First-principles data

formula  space group  functional  result
CuSrBaGeSi2  Fmmm  DFT (r2SCAN)  absolute value of the nuclear quadrupole coupling constant of strontium 13.8 MHz; highest pure quadrupole resonance frequency of strontium 2.27 MHz; main component V_zz of the EFG tensor at Cu 6.11 ×10²¹ V/m²; asymmetry parameter of the electric field gradient at Cu 0.23; absolute value of the nuclear quadrupole coupling constant of copper 32.5 MHz; highest pure quadrupole resonance frequency of copper 16.4 MHz
Ta2La3N5S2  I4/mmm  DFT (r2SCAN)  absolute value of the nuclear quadrupole coupling constant of sulfur 3.52 MHz; highest pure quadrupole resonance frequency of sulfur 1.76 MHz
Pu2BaCs2O7  I4/mmm  r2SCAN+U  absolute value of the nuclear quadrupole coupling constant of barium 12.7 MHz; highest pure quadrupole resonance frequency of barium 6.34 MHz
Ga3LaSrO7  Cmm2  DFT (r2SCAN)  absolute value of the nuclear quadrupole coupling constant of lanthanum 102 MHz; highest pure quadrupole resonance frequency of lanthanum 21.8 MHz
Zr3SbSe8  R-3m  r2SCAN+rVV10  absolute value of the nuclear quadrupole coupling constant of antimony 63.1 MHz; highest pure quadrupole resonance frequency of antimony 18.9 MHz
ZnVO5As  Pnma  DFT (r2SCAN)  absolute value of the nuclear quadrupole coupling constant of vanadium 10.9 MHz; highest pure quadrupole resonance frequency of vanadium 2.33 MHz; main component V_zz of the EFG tensor at As -7.49 ×10²¹ V/m²; asymmetry parameter of the electric field gradient at As 0.37; absolute value of the nuclear quadrupole coupling constant of arsenic 56.3 MHz; highest pure quadrupole resonance frequency of arsenic 28.8 MHz
VNiSe2  P21/m  DFT (r2SCAN)  absolute value of the nuclear quadrupole coupling constant of vanadium 2.15 MHz; highest pure quadrupole resonance frequency of vanadium 0.443 MHz
ZrCrSbO6  P42nm  r2SCAN+U  absolute value of the nuclear quadrupole coupling constant of zirconium 30.9 MHz; highest pure quadrupole resonance frequency of zirconium 8.89 MHz; main component V_zz of the EFG tensor at Sb -4.63 ×10²¹ V/m²; asymmetry parameter of the electric field gradient at Sb 0.08; absolute value of the nuclear quadrupole coupling constant of antimony 60.8 MHz; highest pure quadrupole resonance frequency of antimony 18.2 MHz
V2TaN  C2/m  DFT (r2SCAN)  absolute value of the nuclear quadrupole coupling constant of vanadium 3.51 MHz; highest pure quadrupole resonance frequency of vanadium 0.737 MHz; main component V_zz of the EFG tensor at N -1.13 ×10²¹ V/m²; asymmetry parameter of the electric field gradient at N 0.21; absolute value of the nuclear quadrupole coupling constant of nitrogen 0.558 MHz; highest pure quadrupole resonance frequency of nitrogen 0.448 MHz
SrMgSi  Pnma  DFT (r2SCAN)  absolute value of the nuclear quadrupole coupling constant of magnesium 3.41 MHz; highest pure quadrupole resonance frequency of magnesium 1.02 MHz; main component V_zz of the EFG tensor at Si 2.10 ×10²¹ V/m²; asymmetry parameter of the electric field gradient at Si 0.40
Be2InO6P  C2/c  DFT (r2SCAN)  absolute value of the nuclear quadrupole coupling constant of indium 192 MHz; highest pure quadrupole resonance frequency of indium 30.0 MHz; main component V_zz of the EFG tensor at P -3.57 ×10²¹ V/m²; asymmetry parameter of the electric field gradient at P 0.79
YBaNaBr6  P-31c  r2SCAN+rVV10  absolute value of the nuclear quadrupole coupling constant of barium 3.93 MHz; highest pure quadrupole resonance frequency of barium 1.97 MHz; main component V_zz of the EFG tensor at Y -0.29 ×10²¹ V/m²; asymmetry parameter of the electric field gradient at Y 0.00; main component V_zz of the EFG tensor at Br 9.25 ×10²¹ V/m²; asymmetry parameter of the electric field gradient at Br 0.64
Pd2BaGeSe4  I-42m  r2SCAN+rVV10  absolute value of the nuclear quadrupole coupling constant of germanium 0.323 MHz; highest pure quadrupole resonance frequency of germanium 0.054 MHz; main component V_zz of the EFG tensor at Se -32.4 ×10²¹ V/m²; asymmetry parameter of the electric field gradient at Se 0.56
LuNiO3  Imma  r2SCAN+U  absolute value of the nuclear quadrupole coupling constant of nickel 6.60 MHz; highest pure quadrupole resonance frequency of nickel 3.36 MHz
MgGa2SiAs4  I-42m  DFT (r2SCAN)  absolute value of the nuclear quadrupole coupling constant of gallium 3.94 MHz; highest pure quadrupole resonance frequency of gallium 1.97 MHz; main component V_zz of the EFG tensor at Si -0.185 ×10²¹ V/m²; asymmetry parameter of the electric field gradient at Si 0.00; main component V_zz of the EFG tensor at As -15.9 ×10²¹ V/m²; asymmetry parameter of the electric field gradient at As 0.44
ZnIr4La2Sb3  P-4m2  DFT (r2SCAN)  absolute value of the nuclear quadrupole coupling constant of zinc 0.895 MHz; highest pure quadrupole resonance frequency of zinc 0.268 MHz